Task: estimate the r2SCAN with half a core hole result for an O atom (neighbours Ga at 1.85 Å (which has 4 O), Ga at 1.85 Å (4 O), In at 2.15 Å (5 O)) in amorphous phase of In-Ga-Zn-O with 2:2:1 cation stoichiometry (non-defective cell, melt-quench realization 4, spectrum broadened by 1 eV, photon energies calibrated using the experimental ZnO peak) (remark: not checked against measurements; a learned potential made the glass).
Answer: O K-edge σ_abs at peak 1 of 4 0.96 Mb, peak absorption cross section at the oxygen K edge (2nd peak out of 4) 1.02 Mb, O K-edge XANES peak cross-section (peak 3 of 4) 1.02 Mb and absolute height of the 4th of 4 oxygen K-edge XAS peaks 0.51 Mb

Q: What does r2SCAN on r2SCAN+rVV10 geometries give for a surface O atom (bonded to Si, and to Ir of the adsorbate; accepting an H bond from O; 0.5 Å below the adsorbate-free surface's top heavy atom) beside the adsorbed product of the step O-H* + Ir(EtCp)(cod) → O-Ir(cod)* + EtCpH (cod = 1,5-cyclooctadiene) on α-cristobalite SiO₂(101) surface with 4.9 single silanol groups per nm² (coverage 0.61 × 10¹⁴ cm⁻²) (remark: the product may have lower forms)?
A: The initial-state Bader charge of O (no core hole) is -1.45 e and the final-state Bader charge of O, including the core-hole charge is -0.85 e.

Q: What does RPBE ΔSCF on r2SCAN+rVV10 geometries give for a surface Ir atom (bonded to 9 Ir, and to Cl of the adsorbate; level with the adsorbate-free surface's top heavy atom; one of 3 alike) beside adsorbed atomic Cl on pristine Ir(111) (coverage 0.98 × 10¹⁴ cm⁻²)?
A: The E_B(Ir 4f7/2) (E_F = 0, calibrated to one experimental line) is 60.45 eV and the iridium 4f7/2 core-electron binding energy shift (ΔCEBE) from the same level in the substrate is -0.36 eV.

Q: What does rev-vdW-DF2 give for parallel-stacked bilayer HfSe₂ (AbC AbC) (stacking notation starts at the bottom, capitals mark anions) (remark: not checked against measurements)?
A: The computed E_g is 0.42 eV.

Q: What does transition-state theory on r2SCAN+rVV10 (no better than guessing on published processes) give for the initial uptake of RuO4 after the inhibitor pyridine (100 Pa; a layer with a one-molecule gap in each cell wherever it stays) on bare TiN(100) versus amorphous SiO2 with 4.1 OH per nm² (precursor at 10 Pa) (remark: this method missed its lab check on sticking probabilities; first steps on ideal surfaces, not a film's selectivity; one patch of a glass that a learned potential made; the limits are for a further step that takes 1 s or no time; the slab has a lower form; this approach missed its lab check on selectivity; uptake on TiN(100) may be too high)?
A: The lower limit of lg(r_TiN(100)/r_SiO₂) at 150 °C is 11.3, the lower limit of lg(r_TiN(100)/r_SiO₂) at 250 °C is 10.0, the lower limit of lg(r_TiN(100)/r_SiO₂) at 350 °C is 9.1, the upper end of the estimated range of log10 of the TiN(100)-to-SiO₂ uptake rate ratio at 150 °C is 23.4, the upper end of the estimated range of log10 of the TiN(100)-to-SiO₂ uptake rate ratio at 250 °C is 22.0 and the upper end of the estimated range of log10 of the TiN(100)-to-SiO₂ uptake rate ratio at 350 °C is 21.1.

Task: estimate the r2SCAN result for a Ga atom (bonded to 4 O; 3.52 Å from the defect) at an O vacancy (charge +2; the missing O was bonded to 2 In and 2 Zn; nearest metals Zn at 2.2 Å, Zn at 2.4 Å, In at 2.5 Å, In at 2.7 Å and Ga at 2.9 Å) in amorphous In-Ga-Zn oxide (In:Ga:Zn = 2:1:1) (remark: such values missed their lab check; a learned potential made the glass; includes a lasting rearrangement of the glass).
Answer: ⁷¹Ga NMR quadrupolar coupling parameter C_Q 22.1 MHz and electric field gradient asymmetry parameter 0.34

Q: What does rev-vdW-DF2 give for CHCHCHCHCCCHCH* on Si-terminated IrSi(011) (setting with b < a < c)?
A: The total net Bader charge summed over the adsorbate atoms is -2.67 e, the adsorption-induced work function shift Δφ for a surface area of 1.57 nm² per adsorbate is -0.40 eV and the largest harmonic frequency of the adsorbed species is 3059 cm⁻¹.

Q: What does rev-vdW-DF2 give for the band of the O-H stretch of hydrogen-bonded OH bonded to two Hf (2 modes per cell) at the reacting site before the step O-H* + WF6 → O-WF5* + HF on HfO₂(1̄11) (monoclinic, hydroxylated, terminal OH 2.3/nm², bridging OH 2.3/nm²) (cell area 1.3 nm²) (remark: such values missed their lab check in r2SCAN+rVV10)?
A: The intensity-weighted band center in the harmonic approximation is 2947 cm⁻¹.

Q: What does r2SCAN+rVV10 give for the reaction Si-CH3 + H2O → Si-OH + CH4 of one molecule with one Si-CH3 bond in organosilicate glass (SiCOH) with one methyl group to each Si (modelled as Si22C22O33H66) (at one 1.84 Å bond picked for a low transition state, with the attacked Si bonded to 3 O and 1 C, and the leaving C to 3 H and 1 Si at angles of 111°, 111° and 112° to the bond, in the product) (remark: the glass is a bond-switching model)?
A: The distance between the attacked Si and the O of the molecule is 1.62 angstrom.

Task: estimate the DD-RSH-CAM result for a Cl interstitial in monoclinic ScAl₇N₈ (#8) (ordered alloy).
Answer: nearest-neighbour distance d_NN of Cl (neighbour: N), charge 0 2.07 angstrom and nearest-neighbour distance d_NN of Cl (neighbour: Al), charge -1 2.11 angstrom

Task: estimate the r2SCAN result for a Si3≡Si• dangling bond near the HfSiO₄/Si(001) interface (distance from interface 1 0.7 Å, within Si, upper (001) face adjoining HfSiO₄) (remark: one site in one model; one charge is only metastable; the same calculation in HSE06 failed its lab check).
Answer: energy of the +1/0 charge transition level above the valence-band maximum of silicon -0.16 eV

Task: estimate the r2SCAN ΔSCF on r2SCAN+rVV10 geometries result for a surface Ga atom (bonded to 3 N, and to C of the adsorbate; 0.2 Å above the adsorbate-free surface's top heavy atom) beside reacted SiMe3(NMe2) (split into C4H12NSi (on Ga and N) and CH3 (on Ga)) on clean GaN(101̄0) (coverage 1.01 × 10¹⁴ cm⁻²) (remark: its lab check passed, but had no case like this; its calibration, in a metal, may not carry over; other products may be lower).
Answer: Ga 2p3/2 core-electron binding energy (CEBE) from the adsorbate-free substrate's vacuum level on a scale anchored to one measured line 1121.95 eV

Q: What does HSE06 give for a C interstitial in monoclinic Ga₂O₃ (total spin moment of 1 μB in the +1 charge state and 0 μB in the 0 charge state, with a metastable structure in the +1 charge state) (remark: one charge is never the lowest (negative U); the host also self-traps holes; such energies were too low in their lab check)?
A: The classical (Franck-Condon) emission energy for radiative hole capture at charge 0 is 1.62 eV and the vertical optical ionization energy, hole to the valence band, initial charge state +1 is 4.16 eV.

Task: estimate the RPBE result for the coincidence interface of RuAl(110) with Si-terminated 3C-SiC(111) (surface cell ratio 13:20, misorientation 16.1°, ε1 = 0.8% and ε2 = -1.3% in SiC) (remark: the same calculation in r2SCAN missed its lab check; an idealized interface; its electronic or magnetic state is unsure).
Answer: thermodynamic work of adhesion 3.31 J/m^2

Q: What does HISS give for interstitial-type H defect near the boundary of non-crystalline SiO₂ on non-crystalline InGaZnO₄ (amorphous SiO₂ layer, 1.5 Å away from interface 1, bonded to 1 oxygen when the charge is +1, and to 1 indium and 1 zinc when it is -1) (remark: one site in one model; one charge is only metastable; not converged with the cell's size; its depth differs with its charge; the same calculation in HSE06 missed its lab check)?
A: The +1/-1 CTL referenced to the VBM of amorphous InGaZnO₄ is 4.87 eV.

Task: estimate the ωB97M-V/SMD//B3LYP-D4 result for the aqueous cleavage of the Hf-O bond of Hf(OH)3-OAl(OH)2(H2O) (a cluster model of doped or mixed HfO2) by H3PO4 (3 further explicit waters, etchant at 1 mol/L, a path on which the metal first binds the new group) (remark: this method missed its lab check; the metal has fewer neighbors than in many solids, so may react far more easily than its film; the metal may hold too few waters; ωB97M-V's barriers on metals are below measured ones; forms with a further bridge, which can be much lower, were left out).
Answer: Δ‡G at 25 °C (greatest increase from the reactants or any preceding local minimum) 66.2 kJ/mol and log10 of the reaction rate per bond in 1/s from the Eyring equation at 25 °C with 1 M etchant 1.2

Task: estimate the transition-state theory on r2SCAN+rVV10 result for the reaction [C4H12NSi]* + Mo(cht)(CO)3 → [C4H12NSi]Mo(cht)(CO)2* + CO (Mo(cht)(CO)3 = tricarbonyl(cycloheptatriene)molybdenum) at a full inhibitor layer of bis(dimethylamino)dimethylsilane (bound by SiMe2(NMe2)2 + H* → SiC4H12N* + C2H7N; 1.8 per nm²), less one molecule per cell, on amorphous Al2O3 with 7.2 OH per nm² (1.11 nm² cell, gas at 10 Pa) (remark: not checked against measurements; from a constrained structure, not a true saddle; one patch of a glass that a learned potential made; the constraint may raise the top; the slab has a lower form; with estimated vibrations).
Answer: base-10 logarithm of the per-site net rate in s⁻¹ at 150 °C, assuming no competing reactions -11.2, base-10 logarithm of the per-site net rate in s⁻¹ at 250 °C, assuming no competing reactions -9.5 and base-10 logarithm of the per-site net rate in s⁻¹ at 350 °C, assuming no competing reactions -8.3

Q: What does LDA give for AbA BaB AbA BaB AbA-stacked 5-layer WSe₂ (stacking notation starts at the bottom, capitals mark anions) (remark: not checked against measurements)?
A: The VBM relative to the vacuum level above is -5.071 eV and the E_CBM w.r.t. the vacuum above the top surface is -4.133 eV.

Q: What does optB88-vdW//rev-vdW-DF2 give for the reaction CH3C(CH3)NH* → CH3C(CH3)N* + H* on N-terminated ε-TaN(10-11) (remark: the same calculation in rev-vdW-DF2 missed its lab check)?
A: The activation energy from the adsorbed reactant is 1.43 eV and the E_a,app (from the gas-phase reactant) is -1.58 eV.

Q: What does dielectric-dependent range-separated hybrid r2SCAN give for substitutional In on the N site (In_N) in freestanding monolayer h-BN (remark: such values missed their lab check)?
A: The ε(0/+) − E_v is 2.99 eV, the Fermi-level position of the +1/0 charge-state transition, with the vacuum level as zero is -4.85 eV, the acceptor ionization energy (-/0) is 6.01 eV and the Fermi-level position of the 0/-1 charge-state transition, with the vacuum level as zero is -1.83 eV.

Q: What does rev-vdW-DF2//r2SCAN+rVV10 give for the reaction [C4H9N]H* + HfCl4 → [C4H9N]HfCl3* + HCl at a full inhibitor layer of butylamine (bound by BuNH2 → C4H10N* + ½ H2; 2.5 per nm²) on bare Ru(0001) surface (1.57 nm² supercell) (remark: not checked against measurements; from a constrained structure, not a true saddle; the products lie above the transition state)?
A: The energy of the transition state with respect to the separated reactants is 0.79 eV.

Task: estimate the HSE06-D3//r2SCAN+rVV10 result for TiCl4 adsorbed on Si0.5Ge0.5(100), with OH on each dimer's Si and H on its Ge, on alternate sides of the row (coverage 0.82 per nm², intact) (remark: not checked against measurements; one random arrangement of the alloy).
Answer: energy of adsorption, negative when adsorption is favorable -1.02 eV

Task: estimate the ωB97M-V//ωB97X-D3(BJ) result for the gas-phase dissociation SiHBrI2⁺ (rearranged) → SiHI2⁺ + Br (remark: not checked against measurements).
Answer: E_diss at 0 K 1.74 eV

Q: What does r2SCAN give for one N atom replacing one O atom in a-InGaZnO₄ at a reduced density of 4.75 g/cm³ (original O-site coordination: 1 Ga + 2 Zn at 1.80, 1.91 and 2.10 Å, respectively) (remark: a learned potential made the glass; not checked against measurements, and a related check on crystals missed; a single hole may be bound too weakly; one site in one model)?
A: The donor ionization energy (0/+) is 1.39 eV, the E_c − ε(-/0) is 0.28 eV, the ε(0/+) − E_v is 0.20 eV and the acceptor ionization energy (-/0) is 1.30 eV.